According to r2SCAN, HfTiTa$_2$Si$_4$ (No. 47) has a density of states within about 0.2 eV of the Fermi energy of 0.454 states/eV per atom. According to HSE06, RuPt (No. 123) (+3.38% shear deformation between [001] and [100]) has a density of states within about 0.2 eV of the Fermi energy of 0.908 states/eV per atom, an average band velocity magnitude at E$_F$ of 7.117 10⁵ m/s, an E$_{strained}$ − E$_{unstrained}$ of 11.51 meV atom⁻¹ and a τ of 7.481 GPa. At the r2SCAN level, CuFe3Ni3 (R3m) shows a density of states within about 0.2 eV of the Fermi energy of 0.876 states/eV per atom, a DOS spin polarization near E$_F$ of -68.38 % and a largest on-site spin moment of 2.846 μ_B. At the rVV10 level, TiSnS$_2$Se$_2$ (No. 12) (+1.6% biaxial strain parallel to (100), zero out-of-plane strain) shows a density of states within about 0.2 eV of the Fermi energy of 0.303 states/eV per atom, an E$_{strained}$ − E$_{unstrained}$ of 4.839 meV atom⁻¹ and an average in-plane normal stress (+ tensile, − compressive) of 1.947 GPa. At the WC level, TiPd (No. 129) (lattice fixed to that of TiAg) shows a density of states within about 0.2 eV of the Fermi energy of 1.139 states/eV per atom and an average band velocity magnitude at E$_F$ of 2.335 10⁵ m/s. According to r2SCAN, La2FeRhGe4 (Amm2) (-0.75% biaxial strain in the (010) plane) (remark: doubtful: the average over energy may be far from the value at the Fermi level itself, and can even change the other way) has a density of states within about 0.2 eV of the Fermi energy of 0.397 states/eV per atom. At the r2SCAN level, LaCoGe$_2$ (No. 63) shows a density of states within about 0.2 eV of the Fermi energy of 0.539 states/eV per atom. According to BLYP, SrCa3Cu4 (P3m1) has a density of states within about 0.2 eV of the Fermi energy of 0.563 states/eV per atom. According to r2SCAN, SnSe (No. 221) (lattice fixed to that of PbSe) has a density of states within about 0.2 eV of the Fermi energy of 0.444 states/eV per atom and an average band velocity magnitude at E$_F$ of 5.628 10⁵ m/s. According to PBEsol, Mn$_4$Fe$_2$GeSi (No. 115) (-3.6% biaxial strain parallel to (001), zero out-of-plane strain) has a density of states within about 0.2 eV of the Fermi energy of 0.391 states/eV per atom, a DOS spin polarization near E$_F$ of 53.31 %, a largest on-site spin moment of 2.172 μ_B, an E$_{strained}$ − E$_{unstrained}$ of 53.92 meV atom⁻¹ and an average in-plane normal stress (+ tensile, − compressive) of -23.93 GPa. At the AM05 level, Hf$_2$Zr$_6$ON (No. 225) (+0.5% [110] uniaxial strain) shows a density of states within about 0.2 eV of the Fermi energy of 0.793 states/eV per atom. According to LDA, CeV$_2$ (No. 191) (lattice fixed to that of LuV$_2$) has a density of states within about 0.2 eV of the Fermi energy of 2.143 states/eV per atom, an average band velocity magnitude at E$_F$ of 2.129 10⁵ m/s and a largest on-site spin moment of 0.000 μ_B. According to mBEEF, ScAsRu$_2$O$_6$ (No. 12) has a density of states within about 0.2 eV of the Fermi energy of 0.582 states/eV per atom. At the TPSS level, TiAgB (No. 164) shows a density of states within about 0.2 eV of the Fermi energy of 0.536 states/eV per atom. According to MS0, In$_4$AlN$_3$Sb$_2$ (No. 44) has a density of states within about 0.2 eV of the Fermi energy of 0.173 states/eV per atom. At the MS-PBEl level, Mn2IrIn (F-43m) shows a density of states within about 0.2 eV of the Fermi energy of 0.559 states/eV per atom, an average band velocity magnitude at E$_F$ of 4.985 10⁵ m/s, a DOS spin polarization near E$_F$ of 8.11 % and a largest on-site spin moment of 3.790 μ_B. At the HSE06 level, Fe$_3$SnCd$_2$ (No. 123) shows a density of states within about 0.2 eV of the Fermi energy of 0.338 states/eV per atom, a DOS spin polarization near E$_F$ of -41.28 % and a largest on-site spin moment of 3.283 μ_B. At the PBEsol level, MnAu$_2$Ga (No. 225) (lattice fixed to that of MnRh$_2$Ga) shows a density of states within about 0.2 eV of the Fermi energy of 0.330 states/eV per atom, an average band velocity magnitude at E$_F$ of 8.449 10⁵ m/s, a DOS spin polarization near E$_F$ of -11.29 % and a largest on-site spin moment of 3.355 μ_B. According to OFR2, Hf$_4$NbC$_4$ (No. 87) (biaxially strained by -2% in the (001) plane) has a density of states within about 0.2 eV of the Fermi energy of 0.460 states/eV per atom. At the MS-PBEl level, Be2CdTe3 (I4/mmm) shows a density of states within about 0.2 eV of the Fermi energy of 0.313 states/eV per atom. According to AM05, LaPdGeN (No. 129) has a density of states within about 0.2 eV of the Fermi energy of 0.410 states/eV per atom. At the r2SCAN level, MnGe$_2$ (No. 140) shows a density of states within about 0.2 eV of the Fermi energy of 0.429 states/eV per atom, a DOS spin polarization near E$_F$ of -16.24 % and a largest on-site spin moment of 2.513 μ_B. At the MS0 level, In2Ga2Sb3As (R3m) shows a density of states within about 0.2 eV of the Fermi energy of 0.058 states/eV per atom. According to r2SCAN, LiBa$_2$RuO$_6$ (No. 139) (lattice fixed to that of LiSr$_2$RuO$_6$) has a density of states within about 0.2 eV of the Fermi energy of 0.507 states/eV per atom, a Hill shear modulus of 69.16 GPa, a Hill-averaged Young's modulus of 179.6 GPa, a Poisson's ratio (Hill) of 0.298, a v$_L$ (polycrystal) of 6.000 km/s and a S-wave velocity of the polycrystalline material of 3.218 km/s. At the r2SCAN level, Pt$_5$AlGe (No. 123) (lattice fixed to that of Pt$_5$InGe) shows a density of states within about 0.2 eV of the Fermi energy of 0.457 states/eV per atom, a Hill shear modulus of 65.08 GPa, a Hill-averaged Young's modulus of 172.9 GPa, an elastic modulus C$_{11}$ of 232.8 GPa, an elastic modulus C$_{12}$ of 155.4 GPa and an elastic modulus C$_{13}$ of 125.1 GPa. At the revTPSS level, HfTi$_3$C$_3$Si (No. 160) (+1% [0001] uniaxial strain) shows a density of states within about 0.2 eV of the Fermi energy of 0.304 states/eV per atom. According to r2SCAN, ZrNi$_2$Hg$_3$ (No. 191) has a density of states within about 0.2 eV of the Fermi energy of 0.714 states/eV per atom. At the LDA level, CrCo (Pnma) shows a density of states within about 0.2 eV of the Fermi energy of 1.175 states/eV per atom. At the WC level, CaCuAsF (No. 129) (+1% [100] uniaxial strain) shows a density of states within about 0.2 eV of the Fermi energy of 0.437 states/eV per atom. According to LDA, Ir6InAl (P4/mmm) has a density of states within about 0.2 eV of the Fermi energy of 1.041 states/eV per atom. At the r2SCAN level, SrPdPb$_3$ (No. 107) (lattice fixed to that of SrPdSn$_3$) (remark: doubtful) shows a density of states within about 0.2 eV of the Fermi energy of 0.300 states/eV per atom. At the PBEsol level, WNi$_4$Al (No. 216) shows a density of states within about 0.2 eV of the Fermi energy of 1.067 states/eV per atom, a DOS spin polarization near E$_F$ of -1.10 %, a Hill shear modulus of 96.72 GPa, a Hill-averaged Young's modulus of 255.7 GPa, an elastic modulus C$_{11}$ of 336.4 GPa and an elastic modulus C$_{12}$ of 190.6 GPa.